Computed values

potassium palladium vanadium fluoride (KPdVF7) (space group C2/c) by r2SCAN+U -> largest atom-resolved magnetic moment 1.39 Bohr magnetons, μ_0M_s 0.00 T, magnetic energy difference ΔE = E_other − E_FM (lowest-energy other order) -25.6 meV per magnetic atom
Ac2NiO4 (space group P4/nmm) by r2SCAN+U+rVV10 -> largest atom-resolved magnetic moment 1.59 Bohr magnetons, μ_0M_s 0.00 T, magnetic energy difference ΔE = E_other − E_FM (lowest-energy other order) -69 meV per magnetic atom
Cr2Cu2O5S2Sr3 (space group I4/mmm) by r2SCAN -> largest atom-resolved magnetic moment 2.20 Bohr magnetons, μ_0M_s 0.00 T, magnetic energy difference ΔE = E_other − E_FM (lowest-energy other order) -94 meV per magnetic atom
chromium vanadium selenide (Cr2V3Se6) (space group P-31m) by r2SCAN (remark: the magnetic order is undecided) -> largest atom-resolved magnetic moment 2.95 Bohr magnetons, μ_0M_s 0.00 T
Br2OV (space group Ama2) by r2SCAN+U (remark: the magnetic order is undecided) -> largest atom-resolved magnetic moment 0.77 Bohr magnetons, μ_0M_s 0.13 T, magnetic energy difference ΔE = E_other − E_FM (lowest-energy other order) 0.0 meV per magnetic atom
Br2FFeTl (space group I4/mmm) by r2SCAN -> largest atom-resolved magnetic moment 3.34 Bohr magnetons, μ_0M_s 0.00 T, magnetic energy difference ΔE = E_other − E_FM (lowest-energy other order) -4 meV per magnetic atom
potassium manganese chloride (KMnCl4) (space group R-3) by r2SCAN -> largest atom-resolved magnetic moment 3.62 Bohr magnetons, μ_0M_s 0.29 T, magnetic energy difference ΔE = E_other − E_FM (lowest-energy other order) 1 meV per magnetic atom
europium palladium arsenide (EuPdAs) (space group P63/mmc) by r2SCAN -> largest atom-resolved magnetic moment 6.71 Bohr magnetons, μ_0M_s 0.00 T, absolute value of the spin polarization at E_F 0.0 %, magnetic energy difference ΔE = E_other − E_FM (lowest-energy other order) -1 meV per magnetic atom